DFT results

orthorhombic Ba<sub>2</sub>Mg<sub>2</sub>CuAg (Imma) by rVV10 (remark: doubtful: it includes the strain energy of another functional's geometry) -> formation enthalpy -0.15 eV/atom
tetragonal Zr<sub>2</sub>TiMoN<sub>4</sub> (I4/mmm) by SevenNet-0 (machine-learned potential) -> formation enthalpy -1.29 eV/atom
tetragonal Pd<sub>3</sub>Ga<sub>2</sub> (I4/mmm) by HSE -> formation enthalpy -0.77 eV/atom
trigonal Cd<sub>2</sub>PbS<sub>2</sub>Te (P3m1) by GGA-PBEsol -> formation enthalpy -0.41 eV/atom
cubic B<sub>4</sub>As<sub>3</sub>P (P-43m) by RPA@r2SCAN -> formation enthalpy -0.23 eV/atom
tetragonal Ta<sub>2</sub>Pd (I4/mmm) by RPA@r2SCAN -> formation enthalpy -0.23 eV/atom
TiSe2 (Fd-3m) by MS0 -> formation enthalpy -1.18 eV/atom
cubic LiVOsSi (F-43m) by GGA-PBEsol -> formation enthalpy -0.49 eV/atom